We ran PBEsol on Zn at the Al position (Zn_Al) (next to 4 Co and 4 Ti) in TiTaCo₂Al₄ [P4mm] (dopant: Zn, 6.25%) and found that its N(E) within ~0.4 eV of E_F is 0.710 states/eV per atom.

When the TiGeO₄ (100) surface [I-4m2] (film 3.7 angstroms in thickness) is calculated with r2SCAN, the ionization energy is 8.49 eV.

When Cd6Te4SSe [Cm] is calculated with LDA (remark: doubtful: it includes the strain energy of another functional's geometry), the mixing enthalpy with respect to Cm Cd₆S₅Se and Cm Cd₆Te₅Se is 9.753 meV/atom.

When Cd substituting for Bi (site 2 of 2) in Ge2Bi2Te5 [R3m] (1 in 8) is calculated with PET-OMat-S (machine-learned potential) (remark: doubtful: it includes the strain energy of another functional's geometry), the substitution energy E_sub is -0.26 eV.

We ran HSE06 on Sn at the Zr position (Sn_Zr) in SrZrGeO₅ [C2/c] (1 of 4 replaced) and found that its substitution energy E_sub is 5.66 eV.

We ran MACE-MPA-0 (machine-learned potential) on the hexagonal Gd₂O₂S (10-11) surface [P-3m1] (film 8.9 angstroms in thickness) and found that its surface energy is 1.48 J/m^2.

We ran r2SCAN+D4 on a neutral In vacancy (site 1 of 5) in In5GaP4Sb2 [Cm] (36-atom cell, from the pure elements) (remark: doubtful: it includes the strain energy of another functional's geometry) and found that its defect formation enthalpy ΔH_f is 2.29 eV.

When the HfTiNbN₃ (11-20) surface [P3m1] (film 9.3 angstroms in thickness) is calculated with HSEsol+SOC, the N(E) within ~0.2 eV of E_F is 0.318 states/eV per atom.

When the BaNCOI (001) surface [Pnma] (film 17.7 angstroms in thickness) is calculated with TM, the ionization energy is 5.74 eV.

We ran SG4 on Ni₂AuSe₃ [P-3m1] and found that its N(E) within ~0.4 eV of E_F is 0.413 states/eV per atom.

When SrPtAl₂ [R-3m] is calculated with MACE-MPA-0 (machine-learned potential), the lowest optical-branch frequency at the BZ center (negative for an imaginary mode) is 73.66 cm⁻¹.

We ran HSE06 on the (10-10) surface of Cu5Al [P-62m] (15.3 Å film) and found that its calculated band gap is 0.00 eV.

We ran HSE06 on the Hf₆In₂N (10-10) surface [P-3m1] (film 10.8 angstroms in thickness) and found that its calculated band gap is 0.00 eV.

We ran HSE06 on neutral interstitial C (Cᵢ) in Y₈Ge₅Te [I-4] (28-atom supercell) and found that its N(E) within ~0.4 eV of E_F is 0.426 states/eV per atom.

We ran rVV10 on Al substituting for Ti in ZrTiSeTe3 [Pm] (1 in 4) and found that its N(E) within ~0.4 eV of E_F is 0.402 states/eV per atom.

When a neutral S vacancy defect (Vac_S) in GaSI [Pmn2₁] (36-atom supercell, elemental reference states) is calculated with HSE06+D3(BJ) (remark: doubtful: it includes the strain energy of another functional's geometry), the defect formation enthalpy ΔH_f is 3.51 eV.

We ran r2SCAN on Nb at the Cr position (Nb_Cr) in CrPt₆In [P4/mmm] (1 of 4 replaced) and found that its substitution energy E_sub is -2.26 eV.

When a sheet of PbCdBr2I2 [C2/m] (3 layers) is calculated with PBEsol+D3(BJ), the harmonic average of the effective mass of holes over crystal directions is 0.712 m_0.

When a neutral Si vacancy defect (Vac_Si) in RhPtSi [F-43m] (48-atom supercell) is calculated with MS-PBEl, the N(E) within ~0.4 eV of E_F is 0.412 states/eV per atom.

We ran PET-MAD-S 1.6 (machine-learned potential) on LiCuAl₂Se₄ [I-42m] and found that its volume per atom is 22.2 Å³/atom.

We ran PBEsol+D3 on the (11-20) surface of BaCdOS [P63mc] (4.2 Å film) and found that its E_vac − E_CBM is 1.52 eV.

When Mn substituting for In (site 1 of 2) in ε-InSe [P-6m2] (1 in 16) is calculated with GAM (remark: doubtful: it includes the strain energy of another functional's geometry), the substitution energy E_sub is 0.43 eV.

We ran PBEsol on a neutral P vacancy in MgGeP2 [P-4m2] (32-atom cell, from the pure elements) and found that its defect formation enthalpy ΔH_f is 1.41 eV.

We ran r2SCAN on the Zr₂Ni₃CuGa₂ (11-20) surface [P3m1] (film 10.2 angstroms in thickness) and found that its N(E) within ~0.2 eV of E_F is 0.685 states/eV per atom.

When the (10-11) surface of Ag2Cu2In [R-3m] (10.0 Å film) is calculated with LDA, the work function is 4.16 eV.

When the PtCu₄ (001) surface [I4/m] (film 7.4 angstroms in thickness) is calculated with HSE06, the calculated band gap is 0.00 eV.

When a film, in (11-20) orientation, of BaTiF₆ (roughly 7 Å in thickness, outermost F sites occupied by Br) is calculated with r2SCAN, the ionization energy is 7.56 eV.

We ran optB88-vdW on Ag at the Cu position (Ag_Cu) (6-fold site) in ScCu₅ [P6/mmm] (1 of 30 replaced) and found that its N(E) within ~0.4 eV of E_F is 0.596 states/eV per atom.

When a neutral Pt vacancy defect (Vac_Pt) in MgPt₃ [Pm-3m] (32-atom supercell) is calculated with r2SCAN, the N(E) within ~0.4 eV of E_F is 0.738 states/eV per atom.

We ran mBEEF on a film, in (001) orientation, of MgRhZn (approximately 14 Å thick, indexed in the unit cell of the ordered structure) and found that its N(E) within ~0.2 eV of E_F is 0.442 states/eV per atom.

When CrGa₂AlO₆ [R3] is calculated with PBEsol+DMFT, the largest persistent d-electron local moment in the paramagnet is 2.941 μB and the largest equal-time local magnetic moment of any d shell is 3.071 μB.

We ran r2SCAN on the Pd₆Sn₂Si (10-10) surface [P-62m] (film 18.0 angstroms in thickness) and found that its work function is 4.58 eV.